Calculated properties

YSc<sub>2</sub>GaN<sub>4</sub> in P4mm by DFT (PBE) => frequency of the lowest Γ-point optical mode (negative values denote imaginary frequencies) -172.2 cm⁻¹
GaB2N2P in Amm2 by DFT (r2SCAN) => calculated electronic band gap 1.22 eV
Li<sub>2</sub>TiTeO<sub>6</sub> in Pmm2 by DFT (PBE) => mass density 4.004 g/cm^3, average distance from each atom to its closest neighbor 1.877 Å, unit-cell parameter a 3.855 Å, b-axis lattice constant 7.754 Å, unit cell dimension c 3.958 Å, ⟨d<sub>NN</sub>⟩ (Te site, 5-fold coordination) 1.917 Å
dolomite CaMgC<sub>2</sub>O<sub>6</sub> in R-3 by DFT (PBEsol) => static relative permittivity 7.8; vs measured: static permittivity = 6.8 (dolomite, mean value for natural mineral)
WC-type TaC by revPBE => B<sub>0</sub> 289 GPa; vs measured: TaC (Fm-3m): bulk modulus = 330 GPa
InPS<sub>4</sub> in I-4, at a pressure of 1 GPa by DFT (PBE) => effective mass of electrons 0.39 m₀
AlYO<sub>3</sub> in P3m1, at a pressure of 6 GPa by GW (G0W0 from PBE) => calculated minimum direct energy gap 4.964 eV
Fe<sub>4</sub>SbB<sub>3</sub>O<sub>10</sub> in Cm by PBE+U => total magnetic moment per atom 0.00 μ_B/atom
Mo<sub>3</sub>Ni<sub>2</sub>Al<sub>4</sub> in C222 by SevenNet-l3i5 (machine-learned potential) => enthalpy of formation -0.09 eV per atom
ordered K<sub>0.5</sub>Na<sub>0.5</sub>ZnF<sub>3</sub> in Fm-3m, uniaxially strained by +3% along [001] by PW91 => effective mass of electrons 0.46 m₀
CoNiCu in I4mm by DFT (PBE) => mean atomic volume 11.3 Å³ per atom
Zr<sub>5</sub>TiN<sub>6</sub> in P-3m1 by DFT-LDA (remark: doubtful: it includes the strain energy of another functional's geometry) => enthalpy of formation -2.12 eV per atom